DFT results

ordered In$_{0.8}$Ga$_{0.2}$Sb [R-3m] / r2SCAN meta-GGA / volume: 27.3 Å³ per atom
MgLa$_2$Cu$_3$Al$_4$ [P-4m2], -2.4% biaxial strain parallel to (100) / r2SCAN meta-GGA / volume: 19.3 Å³ per atom